crystal	space group	theory	mean ε2 over 800–2500 nm (interband only, no Drude term)
TiAsSe4	C2/m	r²SCAN+rVV10	11
SrPtSn2	P21/m	r²SCAN	23
Ta5Ga4	P63/mcm	r²SCAN	38
La2Pd6As3	P-62m	r²SCAN	34
Au4Ag2Sr	#139	r²SCAN	25
NiRuIr2	P4/mmm	r²SCAN	85
IrNb	#11	r²SCAN	34
Sc4C2BiP	#187	r²SCAN	13